DFT results

Calculations on P63/mmc Ru(0001) on P21/c La2SiO5(010) with r2SCAN+rVV10 (remark: this method failed a lab check: work of separation) yield a work of separation per unit area of 1.07 J m⁻².

Calculations on P63mc ZnO(10-10) on P-3m1 CaZn2As2(10-11) with r2SCAN+rVV10 yield a work of separation per unit area of 1.15 J m⁻², a minimum atom–atom distance between film and substrate of 2.01 Å and an interface dipole potential of 0.445 eV.

With r2SCAN+rVV10, we obtain for a film of RuTe2 (110) on HfSe3 (001) a work of separation per unit area of 0.385 J m⁻², a minimum atom–atom distance between film and substrate of 2.61 Å and an interface dipole potential of -0.518 eV.

With r2SCAN+rVV10, we obtain for R-3c Ti2O3(01-12) on I41/a CaMoO4(001) (remark: this method failed a lab check: work of separation) a work of separation per unit area of 1.99 J m⁻².